Calculated properties

Calculations on a ferroelectric o-phase (Pca21) Hf0.5Zr0.5O2 (001) layer between two grounded N-terminated TiN (111) contacts (4 cation planes thick, ordered alloy, rock-salt TiN strained to fit the film, abrupt single-domain model, polarization counted from cubic fluorite, polarity named as it started, at the interface that the polarization points away from) with r2SCAN+rVV10 (remark: not checked against measurements; the film didn't stay uniform, so its phase and any polarization are only the starting ones; an electrode reconstructed; the film reconstructed here) yield a d(outermost film cations–first electrode plane) of 3.70 Å, an electrode rumpling (first atomic layer) of 0.28 Å, a Q_Bader/A of the electrode's nearer half of 3.03 e/nm², an avg. Bader charge, outermost film O of -1.27 e and a max. height of film O above the film's terminating cation layer of 1.41 Å.
With r2SCAN+rVV10, we obtain for tetragonal P4mm PbTiO3 (001) grown on a SrO-terminated SrRuO3(001) bottom electrode and capped with an Ir(001) top electrode, in short circuit (17 cation planes thick, ending in TiO2, cubic perovskite SrRuO3 and fcc Ir strained to fit the film, abrupt single-domain model, polarized away from the top interface, reached by spontaneous reversal from the opposite polarity, at the interface that the polarization points toward) (remark: not checked against measurements; the film reconstructed here) a d(outermost film cations–first electrode plane) of 1.94 Å, an electrode rumpling (first atomic layer) of 0.29 Å, a Q_Bader/A of the electrode's nearer half of -0.20 e/nm², an avg. Bader charge, outermost film O of -1.29 e and a max. height of film O above the film's terminating cation layer of -0.20 Å.
With r2SCAN+rVV10, we obtain for a shorted capacitor of polar (Pca21) Hf0.5Zr0.5O2 (001) between O-ended IrO2(100) electrodes (6 cation planes thick, ordered alloy, rutile IrO2 strained to fit the film, abrupt single-domain model, polarization counted from cubic fluorite, polarity named as it started, at the interface that the polarization points toward) (remark: not checked against measurements; the film distorted out of its phase; the film reconstructed here) a d(outermost film cations–first electrode plane) of 1.62 Å, an electrode rumpling (first atomic layer) of 0.51 Å, a Q_Bader/A of the electrode's nearer half of -1.64 e/nm², an avg. Bader charge, outermost film O of -1.13 e and a max. height of film O above the film's terminating cation layer of 1.29 Å.
Calculations on a tetragonal-phase (P4mm) PbTiO3 (001) capacitor with a SrO-ended SrRuO3(001) lower electrode and a SrO-ended SrVO3(001) upper electrode, shorted (17 cation planes thick, ending in TiO2, cubic perovskite SrRuO3 and cubic perovskite SrVO3 strained to fit the film, abrupt single-domain model, polarized away from the top interface, at the interface that the polarization points away from) with r2SCAN+rVV10 (remark: not checked against measurements) yield a d(outermost film cations–first electrode plane) of 2.11 Å, an electrode rumpling (first atomic layer) of 0.24 Å, a Q_Bader/A of the electrode's nearer half of 2.74 e/nm², an avg. Bader charge, outermost film O of -1.29 e and a max. height of film O above the film's terminating cation layer of 0.27 Å.